When a tetragonal PtCu₂(001) slab in I4₁/amd, No. 141 (thickness t = 16.7 Å) is calculated with r2SCAN+SOC, the density of states within about 0.2 eV of the Fermi energy is 0.501 states/eV per atom.
When a rhombohedral Zr₃N(112̄0) slab in R3̄c, No. 167 (thickness t = 14.0 Å) is calculated with vdW-DF-cx, the density of states within about 0.2 eV of the Fermi energy is 0.845 states/eV per atom.
When the (001) surface of Ni4Al in Imma (17.8 Å film) is calculated with GGA-PBEsol, the density of states within about 0.2 eV of the Fermi energy is 1.149 states/eV per atom, the degree of spin polarisation around EF is -28.42 % and the largest atomic spin magnetic moment is 0.286 μB.
When cubic TaO in Pm3̄m, No. 221 is calculated with HISS, the density of states within about 0.2 eV of the Fermi energy is 0.151 states/eV per atom.
When a monoclinic RhPt₂Cu₈(100) slab in C2/m, No. 12 (thickness t = 12.7 Å) is calculated with HSE, the density of states within about 0.2 eV of the Fermi energy is 0.243 states/eV per atom.
When a tetragonal V₆Ga₂C(101) slab in I4/mmm, No. 139 (thickness t = 4.4 Å) is calculated with HSE, the density of states within about 0.2 eV of the Fermi energy is 0.867 states/eV per atom.
We ran SG4 on orthorhombic W₄Mo₄Cr in Fmmm, No. 69 and found that its density of states within about 0.2 eV of the Fermi energy is 0.601 states/eV per atom.
When hexagonal Sc₄GaGeC₂ in P6̄m2, No. 187 is calculated with HSE, the density of states within about 0.2 eV of the Fermi energy is 0.205 states/eV per atom.
When the (11-20) surface of Mn2ZnC in R-3m (8.4 Å film) is calculated with r²SCAN, the density of states within about 0.2 eV of the Fermi energy is 0.476 states/eV per atom, the degree of spin polarisation around EF is -24.26 % and the largest atomic spin magnetic moment is 3.298 μB.
When a hexagonal CaCu₂Si(101̄0) slab in P6₃/mmc, No. 194 (thickness t = 7.0 Å) is calculated with r2SCAN+rVV10 (remark: doubtful), the density of states within about 0.2 eV of the Fermi energy is 0.239 states/eV per atom.
When the (010) surface of RuCo5Al6 in Cmmm (18.1 Å film) is calculated with GGA-PBEsol, the density of states within about 0.2 eV of the Fermi energy is 0.534 states/eV per atom.
When the (110) surface of CaInN in P4/nmm (10.2 Å film) is calculated with HSE (remark: doubtful), the density of states within about 0.2 eV of the Fermi energy is 0.122 states/eV per atom.